a free-standing (101) film of 4 cation layers cut from anatase (I41/amd) TiO2, 2×1 cell, with 2 HF taken up on each face per 39 Å² cell by one-shot HSE06 on r2SCAN+rVV10 orbitals and geometries (remark: not checked against measurements; sensitive to the arrangement of H) → Δ(E_vac − E_VBM) relative to the bare film (bulk VBM, mean of the two faces) 0.11 eV
amorphous In-Ga-Zn oxide (In:Ga:Zn = 2:3:1), O atom (bonded to 1 In, 1 Ga and 1 Zn; 2.97 Å from the defect) at an O vacancy (charge 0; the missing O was bonded to 2 In, 1 Ga and 1 Zn; nearest metals Ga at 1.6 Å, In at 1.7 Å, Zn at 2.1 Å, In at 2.5 Å and In at 3.5 Å) by r²SCAN (remark: such values missed their lab check; a learned potential made the glass) → ¹⁷O quadrupole coupling C_Q (eQV_zz/h) 4.93 MHz, quadrupolar asymmetry 0.56
amorphous InGaZnO_x (In/Ga/Zn molar ratio 1/3/2), O atom (neighbours Ga at 1.86 Å (which has 4 O), Ga at 1.88 Å (3 O), Zn at 1.97 Å (4 O); 2.87 Å from the defect) at an O vacancy (charge +1; the missing O was bonded to 2 Ga and 1 Zn; nearest metals Ga at 1.7 Å, Zn at 2.9 Å, Ga at 3.0 Å, Ga at 3.1 Å and Ga at 3.3 Å) by LAK on r2SCAN geometries (remark: a learned potential made the glass; this form is never the stable one in HSE06) → s-orbital spin population in the atom's PAW sphere 0.009 electrons, p spin population ρ_p inside the atom's PAW sphere 0.058 electrons
the gas-phase reaction B(NH2)(NMe2)2 → B(NMe2)2 + NH2 by a collision-limit estimate on r2SCAN-D4//PBE0-D3(BJ) (remark: not checked against measurements) → log₁₀ of the upper-bound high-pressure-limit rate coefficient in s⁻¹ at 200 °C -34.3, log₁₀ of the upper-bound high-pressure-limit rate coefficient in s⁻¹ at 300 °C -25.0, log₁₀ of the upper-bound high-pressure-limit rate coefficient in s⁻¹ at 400 °C -18.5
MgO [Fm-3m], As-for-Mg substitution by HSE06 → closest arsenic–oxygen distance, charge state +3 1.85 angstrom, arsenic displacement from the lattice site in the +3 charge state 0.00 angstrom, closest arsenic–oxygen distance, charge state +1 2.11 angstrom, arsenic displacement from the lattice site in the +1 charge state 0.01 angstrom, closest arsenic–oxygen distance, charge state 0 2.14 angstrom, arsenic displacement from the lattice site in the 0 charge state 0.01 angstrom
the gas-phase dissociation GeCl3(OH) → GeCl2(OH) + Cl by PBE0-D3(BJ)//ωB97X-D3(BJ) (remark: not checked against measurements) → bond dissociation energy at 0 K 3.81 eV
unsupported 5-cation-layer ZrO2 (111) slab cleaved from the monoclinic P21/c phase, after replacement of 2 O with 2 NH per 49 Å² on each of the two surfaces by PBEsol on r2SCAN+rVV10 geometries (remark: not checked against measurements; sensitive to the arrangement of H) → magnitude of the vacuum-level offset between the two faces 0.00 eV
CHf2Sn MAX phase, DFT-r2SCAN optimised crystal structure by LAK + Boltzmann transport with a constant mean free path (remark: the same calculation in r2SCAN missed its lab check) → ordinary Hall coefficient R_0 at 295 K in a weak field parallel to a (negative for electron-like carriers) -1.21 ×10⁻¹⁰ m³/C, normal Hall coefficient at 295 K in a weak magnetic field parallel to c (negative for n-type conduction) -1.30 ×10⁻¹⁰ m³/C, ordinary ⟨R_H⟩ (295 K, B → 0, orientation average) -1.24 ×10⁻¹⁰ m³/C
GaN [P63mc], 1/3[-12-10](10-10) slip, glide between the more closely spaced pair of atomic layers, 0.92 Å apart by r²SCAN → Burgers vector magnitude of the slip 3.184 angstrom
random fcc Au0.917Ni0.083 alloy with an intrinsic stacking fault on (111), no segregation by PBEsol on r2SCAN geometries (remark: the same calculation in r2SCAN missed its lab check) → stacking fault energy 49.5 mJ/m²
aqueous species Pt(NH3)4²⁺, singlet, square-planar structure by ωB97M-V/SMD//B3LYP-D4 with no outer waters → Wiberg index of the platinum–ammine bond 0.43
fcc aluminum (113) grain boundary (Σ11, symmetric tilt about [1-10]) by PBEsol + Landauer transport (remark: the same calculation in r2SCAN missed its lab check) → resistance-area product 0.291 fΩ m², mean probability of electron backscattering at the interface 30.6 %, areal Landauer conductance 1.052 ×10¹⁵ S/m²